Calculated properties

DFT-HSE06 run on LiCaGaF6 [P312], (11-20) surface, 5.1 Å film finished: electron affinity (EA) = 2.31 eV
BEEF-vdW run on PdIn [Pm-3m], Sc substituting for In, 1 in 16 finished: DOS near EF (about ±0.4 eV) = 0.407 states/eV per atom
MS0 run on BaCu₂O₄ [I4₁/a], S at the O position, substitution level 1/16 (remark: doubtful: it includes the strain energy of another functional's geometry) finished: energy of substitution = 2.14 eV
HISS+SOC run on In4Ga4SSe7 [P1], neutral Se interstitial, 32-atom cell finished: calculated maximum gap around the Fermi energy = 1.552 eV, calculated energy of the lowest unoccupied state relative to the highest occupied state = 1.552 eV
DFT-HSE06 run on CsCu₄Se₃ [P4/mmm], neutral Cu-site vacancy, supercell size: 32 atoms finished: DOS near EF (about ±0.4 eV) = 0.383 states/eV per atom
SevenNet-0 (machine-learned potential) run on Y₃Cu₄Si₂Ge₂ [Cm] finished: average volume per atom = 17.4 Å3/atom
DFT-r2SCAN run on Ti2IrCo2NiAl2 [P-4m2] (remark: doubtful: the average over energy may be far from the value at the Fermi level itself, and can even change the other way) finished: DOS near EF (about ±0.4 eV) = 0.355 states/eV per atom, electron spin polarization in an energy window around EF = 57.53 %
DFT-r2SCAN run on Ti3CrC4 [R-3m], neutral C vacancy (next to 3 Cr and 3 Ti), 32-atom cell finished: DOS near EF (about ±0.4 eV) = 0.333 states/eV per atom, electron spin polarization in an energy window around EF = 36.20 %, cell spin magnetic moment = 6.743 Bohr magnetons, maximum local spin moment = 1.877 Bohr magnetons
mBEEF run on AlGeTe₃, two-dimensional (2D) nanosheet finished: electron affinity (EA) = 4.11 eV
DFT-HSE06 run on IrInO₄ [P2₁/c] finished: DOS near EF (about ±0.4 eV) = 0.124 states/eV per atom
DFT-HSE06 run on osmium disilicide [Cmce], Ru at the Os position (site 2 of 2), substitution level 1/8 finished: calculated maximum gap around the Fermi energy = 1.507 eV, calculated energy of the lowest unoccupied state relative to the highest occupied state = 1.507 eV; vs experimental value: undoped OsSi2 (β-FeSi2 type, orthorhombic, Cmce): band gap 1.4 eV (300 K, indirect)
DFT-HSE06 run on V₇Sn [I4/mmm], (1 0 0) face, slab thickness = 8.5 Å finished: work function φ = 4.54 eV
r2SCAN+rVV10 run on ScHfIrRh [F4̄3m], Ag at the Rh position, substitution level 1/8 finished: energy of substitution = 1.74 eV
DFT-r2SCAN run on MgCu2O4 [Imma], neutral Cu vacancy (4-fold site), 28-atom cell finished: average displacement of first-nearest-neighbor atoms away from the defect site = 0.172 Å, maximum host-atom displacement = 0.217 Å
r2SCAN+D3(BJ)-ATM run on ordered In₀.₈₇₅Ga₀.₁₂₅Se₀.₆₂₅S₀.₃₇₅, Sn at the In position (site 1 of 7) in a sheet, substitution level 1/14 (remark: doubtful) finished: work function φ = 4.47 eV
DFT-PBEsol run on HfMnSi [Pnma] (remark: doubtful: the average over energy may be far from the value at the Fermi level itself, and can even change the other way) finished: electron spin polarization in an energy window around EF = 17.74 %
DFT-HSE06 run on ordered Ga₀.₆Al₀.₄P₀.₈Sb₀.₂ [Cm], (0 1 0) face, slab thickness = 5.9 Å finished: calculated minimum vertical band gap = 1.167 eV
HISS run on chalcopyrite MgSnSb₂, (1 1 0) face, slab thickness = 9.2 Å finished: calculated minimum vertical band gap = 1.354 eV
DFT-PBEsol run on FePt9Cu2 [P4/mmm], neutral Pt vacancy (site 1 of 4), 48-atom cell, from the pure elements (remark: not the ground state) finished: E_form = 1.54 eV
HSE03 run on CaMoO4 [P4/nbm] (remark: doubtful) finished: directional harmonic mean hole mass ⟨1/mh*⟩⁻¹ = 1.886 m_e
DFT-HSE06 run on Sn4Si4C5Ge3 [P1], neutral Si vacancy (site 1 of 4), 32-atom cell, from the pure elements (remark: doubtful: it includes the strain energy of another functional's geometry) finished: E_form = -0.55 eV
DFT-HSE06 run on In₆GaP₅As₂ [Cm], neutral As-on-P antisite defect (site 4 of 5), 42-atom supercell, referenced to the pure elements (remark: doubtful: it includes the strain energy of another functional's geometry) finished: E_form = -0.01 eV
DFT-r2SCAN run on NbVC [P3m1] finished: lattice parameter a = 3.024 Å, lattice constant c = 14.23 Å
PET-MAD-S 1.6 (machine-learned potential) run on ordered Cd₀.₂₅Hg₀.₂₅Zn₀.₅Te₀.₇₅Se₀.₂₅ [Pm] finished: GH = 17.60 GPa, polycrystalline Young's modulus (Hill) = 46.65 GPa, maximum phonon frequency at Γ (simulation cell) = 196.8 cm-1, ΔH_mix relative to CdHgZn₂Te₄ (Pm) and CdHgZn₂Se₄ (Pm) = -4.485 meV atom⁻¹, Voigt-Reuss-Hill Poisson ratio ν_VRH = 0.325, vL (polycrystal) = 3.309 km s⁻¹
r2SCAN+rVV10 run on famatinite-type In₀.₂₅Ga₀.₇₅N, (1 0 0) face, slab thickness = 4.6 Å (remark: doubtful: it includes the strain energy of another functional's geometry) finished: surface energy per unit area = 2.52 J/m^2
r2SCAN+D3(BJ) run on vanadium(IV) selenide [P6̄m2], two-dimensional (2D) nanosheet, thickness of 2 layers finished: cleavage energy Ecl = 0.46 J/m^2
DFT-HSE06 run on MgNb₂Rh₃ [P4/mmm], (1 1 0) face, slab thickness = 4.1 Å (remark: doubtful) finished: DOS near EF (about ±0.2 eV) = 0.595 states/eV per atom
DFT-r2SCAN run on Nb₄SnAuC₂ [C2/m] finished: E_f = -0.56 eV per atom
HLE16 run on ordered MoS₁.₇₅Te₀.₂₅ [Cm], neutral Mo-site vacancy (site 4 of 4), supercell size: 24 atoms finished: calculated energy of the lowest unoccupied state relative to the highest occupied state = 0.089 eV
DFT-PBEsol run on CaBi [P4/mmm], neutral Bi interstitial, 32-atom cell finished: DOS near EF (about ±0.4 eV) = 0.352 states/eV per atom
TM run on Pt₃Bi₂Se₂ [I2₁3], Pd at the Pt position, substitution level 1/12 finished: DOS near EF (about ±0.4 eV) = 0.264 states/eV per atom
DFT-HSE06 run on PtZn2Al [P63/mmc], neutral Pt-on-Zn antisite, 32-atom cell finished: DOS near EF (about ±0.4 eV) = 0.215 states/eV per atom